Calculations on CaSn2 in P-3m1 (+1.5% uniaxial strain along [11-20]) with PET-OMat-S (machine-learned potential) (remark: without LO-TO splitting) yield an ω_max(Γ) of 149 cm^-1.

With PBEsol, we obtain for Mg2Zn3Se4Te in Imm2, No. 44 (at 8 GPa) (remark: without LO-TO splitting) an ω_max(Γ) of 373 cm^-1.

Calculations on Zn2Cd3Te5 in I-4m2, No. 119 with r²SCAN (remark: without LO-TO splitting) yield an ω_max(Γ) of 183 cm^-1.

With vdW-DF, we obtain for Hf5ZrO3 in P31m, No. 157 (remark: without LO-TO splitting) an ω_max(Γ) of 378 cm^-1.